{"formula": "gaseous Rh(PH2)Cl2", "xc": "r2SCAN-D4//ωB97X-D3(BJ)", "remark": "the singlet is spin-contaminated, so the true gap may be twice this", "E(singlet) − E(triplet) [kJ mol⁻¹]": 14.1}